{"formula": "In3Sb2", "sg": "P-3m1", "xc": "GGA-PBEsol", "volume [Å³ per atom]": 29.6}
{"formula": "NaTaAs₂", "sg": "I4̄2d, no. 122", "xc": "GGA-PBEsol", "elastic constant C44 [GPa]": 1.68}
{"formula": "LiHTe", "sg": "Ama2, no. 40", "xc": "PBE0", "lowest optical phonon at the zone centre (negative if imaginary) [cm⁻¹]": 57.16}
{"formula": "Rb2CuAuO4", "sg": "Amm2", "xc": "WC", "remark": "doubtful", "hole mass (harmonic mean over directions) [m_e]": 2.160}
{"formula": "VPtSSe3", "sg": "Pm", "xc": "HSE06+D3(BJ)", "net moment [μB per atom]": 0.17}
{"formula": "PdCuSn₂", "sg": "Fm3̄m, no. 225", "xc": "sX-LDA", "density of states within about 0.2 eV of the Fermi level [states/eV per atom]": 0.395, "mean Fermi velocity [10⁵ m/s]": 11.57}
{"formula": "Al₃BSb₂As₂", "sg": "Amm2, no. 38", "xc": "r²SCAN", "highest zone-centre vibration of the computed cell [cm⁻¹]": 543.8, "energy of mixing from Al3BSb4 and Al3BAs4 in the Amm2 structure [meV/atom]": 43.72}
{"formula": "CdAsP", "sg": "I2₁2₁2₁, no. 24", "xc": "PET-OMAD-S (machine-learned potential)", "energy of formation [eV per atom]": -0.05}
{"formula": "Cr₆MnCoSn₄", "sg": "I4mm, no. 107", "xc": "r²SCAN", "remark": "doubtful", "density of states within about 0.4 eV of the Fermi level [states/eV per atom]": 0.673, "spin polarisation near the Fermi level [%]": 46.48, "largest spin moment on one atom [μB]": 2.654}
{"formula": "Li₂O", "sg": "P4₂/mnm, no. 136", "case": "+1% (001) biaxial strain", "xc": "HSE", "theoretical band gap [eV]": 5.04, "observed": "unstrained Li2O (Fm-3m): band gap 8.0 eV (single crystal)"}
{"formula": "Sn₃Be₃Se₄Te₂", "sg": "P3m1, no. 156", "xc": "WC", "remark": "doubtful: it includes the strain energy of another functional's geometry", "energy of formation [eV per atom]": -0.30}
{"formula": "Ti₂IrCu₅", "sg": "C222, no. 21", "xc": "r²SCAN", "density of states within about 0.2 eV of the Fermi level [states/eV per atom]": 0.482}
{"formula": "Ga2PAs", "sg": "P3m1", "case": "-0.5% biaxial strain in the (0001) plane", "xc": "GGA-PBEsol", "energy relative to the unstrained cell [meV/atom]": 0.803, "mean in-plane stress, positive in tension [GPa]": -0.934}
{"formula": "Zr2AgZn", "sg": "P4/mmm", "xc": "HSE12s", "density of states within about 0.2 eV of the Fermi level [states/eV per atom]": 0.764, "mean Fermi velocity [10⁵ m/s]": 3.885}
{"formula": "MgY₃N", "sg": "Pm3̄m, no. 221", "case": "-3% (001) biaxial strain", "xc": "r²SCAN", "remark": "doubtful: the average over energy may be far from the value at the Fermi level itself, and can even change the other way", "density of states within about 0.2 eV of the Fermi level [states/eV per atom]": 0.909}
{"formula": "ordered Ga₀.₄Al₀.₆P", "sg": "C2, no. 5", "case": "same cell size and shape as Ga₂Al₃As₅", "xc": "DFT-LDA", "theoretical band gap [eV]": 1.54}